First-principles data

| Crystal | System | Functional | Remark | Result |
|---|---|---|---|---|
| thermally driven atomic layer deposition of RhSi on RhSi(011) (MnP prototype, b < a < c, Si termination) with the [Rh(η5-C5H5)(C2H4)2] half-cycle followed by the SiH3N(CH3)2 half-cycle | doses: 10 Pa for 2 s then 100 Pa for 10 s, with 5 s purges | a mean-field microkinetic model on optB88-vdW//rev-vdW-DF2 (worse than guessing on published processes) | this model missed its lab check; the model has no sink for the precursor's carbon, so any that stays limits growth; no growth of RhSi, with solid SiC favoured; that may be false, as this functional puts deposition too far uphill | net GPC (Rh, 100 °C) 0.00 atoms/nm²; net GPC (Si, 100 °C) 0.00 atoms/nm² |
| thermal ALD of Rh on Rh(111) from Rh(Me-amd)(CO)2, then HI, then H2 | doses: 10 Pa for 2 s then 100 Pa for 10 s then 100 Pa for 10 s, with 5 s purges, Me-amd: N,N'-dimethylacetamidinate | a mean-field microkinetic model on r2SCAN+rVV10//rev-vdW-DF2 (worse than guessing on published processes) | this model missed its lab check; the model has no sink for the precursor's carbon, so any that stays limits growth; the slab's lower magnetic state isn't used; no growth of Rh; that may be false, as this functional puts deposition too far uphill; not yet steady | net GPC (Rh, 100 °C) 0.0096 atoms/nm² |